First-principles data

Within DFT (r2SCAN), TaNb2Mo2Rh in I4mm (at 12 GPa) is found to have a relative volume change of -4.637 %. Within r2SCAN+rVV10, Al8AsN7 in No. 216 (remark: doubtful: it includes the strain energy of another functional's geometry) is found to have a heat of formation of -1.3 eV atom⁻¹.